First-principles data

r²SCAN gives Ag5Zn (P4/mmm, no. 123) an electron occupation of the 4d subshell per silver atom of 9.9, a centre of gravity of the occupied Ag 4d states with respect to the Fermi energy of -4.91 eV, an electron occupation of the 3d subshell per zinc atom of 10 and a centre of gravity of the occupied Zn 3d states with respect to the Fermi energy of -7.83 eV.

r²SCAN predicts that TbNi3Ga2 (P6/mmm, no. 191) has an electron occupation of the 5d subshell per terbium atom of 2.2, a centre of gravity of the occupied Tb 5d states with respect to the Fermi energy of -3.07 eV, an electron occupation of the 3d subshell per nickel atom of 8.9, a centre of gravity of the occupied Ni 3d states with respect to the Fermi energy of -2.21 eV, an electron occupation of the 4s subshell per gallium atom of 1.2 and a centre of gravity of the occupied Ga 4s states with respect to the Fermi energy of -7.40 eV.